Computed values

EuTb2S4 (europium terbium sulfide) [I-42d, tetragonal]
functional: r²SCAN
remark: 4f moments left out; the magnetic order is undecided
largest local moment: 6.76 μB
Js: 0.54 T
energetic preference for ferromagnetism over the lowest-lying alternative ordering: 0.0 meV per magnetic atom

Co-Ga compound Co5Ga6 [Immm, orthorhombic]
functional: r2SCAN+DMFT at 600 K with a fixed double counting
change in resistivity ρ on lowering the assumed scattering rate from Γ to Γ/10: 83 %

La3YO6 [R-3]
functional: a photodiode's simulation (drift-diffusion, with HSE06's gap and AMSET on r2SCAN's bands)
photodiode cut-off frequency: 4.12 GHz
bandwidth × quantum efficiency: 4.12 GHz
saturation photocurrent per unit area: 526.3 A/cm²
QE at 193 nm: 100 %

RbCuHfTe3 [Pnma], temperature: 300, grain: 20
functional: r²SCAN
lattice thermal conductivity along [001] at 300 K obtained by solving the BTE with r2SCAN force constants: 0.33 W/(m K)